Simulation summary

When cubic perovskite strontium germanate is calculated with r²SCAN, the reflectivity at 589 nm is 13.26 %, the RI at 589 nm is 2.128, the optical extinction coefficient at a wavelength of 589 nm is 0.172, the RI at 193 nm is 2.260 and the optical extinction coefficient at a wavelength of 193 nm is 0.199.
When Th2CuAgAsPO2 (Pm, monoclinic) (2 + 2 superlattice) is calculated with GGA-PBEsol, the reflectivity at 589 nm is 45.58 %, the RI at 589 nm is 4.562, the optical extinction coefficient at a wavelength of 589 nm is 1.612, the RI at 193 nm is 2.205 and the optical extinction coefficient at a wavelength of 193 nm is 1.863.
When SnMoO4 (I41md) is calculated with r²SCAN, the reflectivity at 589 nm is 11.17 %, the RI at 589 nm is 2.003, the optical extinction coefficient at a wavelength of 589 nm is 0.038, the RI at 193 nm is 2.066 and the optical extinction coefficient at a wavelength of 193 nm is 0.927.
We ran r²SCAN on HfVNi2Ge2 (Pmm2, orthorhombic) (2 + 2 superlattice) and found that its reflectivity at 589 nm is 49.03 %, its RI at 589 nm is 3.345, its optical extinction coefficient at a wavelength of 589 nm is 2.715, its RI at 193 nm is 1.770 and its optical extinction coefficient at a wavelength of 193 nm is 2.290.
When cubic TiS2 (Fd-3m) is calculated with GGA-PBEsol, the reflectivity at 589 nm is 40.22 %, the RI at 589 nm is 2.253, the optical extinction coefficient at a wavelength of 589 nm is 2.120, the RI at 193 nm is 1.089 and the optical extinction coefficient at a wavelength of 193 nm is 1.903. In experiments on TiS2 (P-3m1), the refractive index is 3.79 (at 589 nm, only one index listed).
When Hf2Ga (I4/mcm, tetragonal) is calculated with rVV10, the reflectivity at 589 nm is 42.84 %, the RI at 589 nm is 3.053, the optical extinction coefficient at a wavelength of 589 nm is 2.222, the RI at 193 nm is 2.228 and the optical extinction coefficient at a wavelength of 193 nm is 2.806.
We ran r²SCAN on Fe3Ni3C2 (P321, trigonal) (1 + 1 superlattice) (remark: doubtful) and found that its reflectivity at 589 nm is 53.19 %, its RI at 589 nm is 3.146, its optical extinction coefficient at a wavelength of 589 nm is 3.113, its RI at 193 nm is 1.579 and its optical extinction coefficient at a wavelength of 193 nm is 2.005.
We ran SCAN on CdHgSn2Se2 (Pccm) (1 + 1 superlattice) and found that its reflectivity at 589 nm is 54.14 %, its optical extinction coefficient at a wavelength of 589 nm is 3.156, its RI at 193 nm is 0.767 and its optical extinction coefficient at a wavelength of 193 nm is 1.618.
We ran GGA-PBEsol on inverse Heusler Fe2CoGa (remark: doubtful: two programs disagree under PBEsol) and found that its reflectivity at 589 nm is 59.10 %, its RI at 589 nm is 3.044 and its optical extinction coefficient at a wavelength of 589 nm is 3.662.
We ran OFR2 on MoMnFeGa (F-43m, cubic) and found that its reflectivity at 589 nm is 64.78 %, its RI at 589 nm is 5.875, its optical extinction coefficient at a wavelength of 589 nm is 4.412, its RI at 193 nm is 1.533 and its optical extinction coefficient at a wavelength of 193 nm is 2.053.
We ran r²SCAN on HfNbMn2 (P4/mmm) and found that its reflectivity at 589 nm is 55.74 % and its RI at 193 nm is 1.213.
When ZnGaPO (Pmc2_1, orthorhombic) is calculated with r²SCAN, the reflectivity at 589 nm is 23.50 %, the RI at 589 nm is 2.817, the optical extinction coefficient at a wavelength of 589 nm is 0.401, the RI at 193 nm is 2.315 and the optical extinction coefficient at a wavelength of 193 nm is 2.107.
When CaMg2Sb2 (I4/mmm, tetragonal) is calculated with LDA, the reflectivity at 589 nm is 50.74 %, the RI at 589 nm is 5.046, the optical extinction coefficient at a wavelength of 589 nm is 2.103, the RI at 193 nm is 0.526 and the optical extinction coefficient at a wavelength of 193 nm is 2.084.
When UCo2Ni2Sn (Imm2) (1 + 1 superlattice) is calculated with GGA-PBEsol, the reflectivity at 589 nm is 57.83 %, the RI at 589 nm is 3.672, the optical extinction coefficient at a wavelength of 589 nm is 3.606, the RI at 193 nm is 1.328 and the optical extinction coefficient at a wavelength of 193 nm is 2.443.
When InN (P42/mnm) is calculated with B1WC, the reflectivity at 589 nm is 19.91 %, the RI at 589 nm is 2.487, the optical extinction coefficient at a wavelength of 589 nm is 0.511, the RI at 193 nm is 1.972 and the optical extinction coefficient at a wavelength of 193 nm is 1.127. Experimentally, InN (wurtzite, P63mc) has a refractive index of 2.93 (at photon energy near the band gap).
When NbMnNi2 (I4/mmm, tetragonal) is calculated with GGA-PBEsol, the reflectivity at 589 nm is 61.73 %, the RI at 589 nm is 4.275, the optical extinction coefficient at a wavelength of 589 nm is 4.105, the RI at 193 nm is 0.906 and the optical extinction coefficient at a wavelength of 193 nm is 2.438.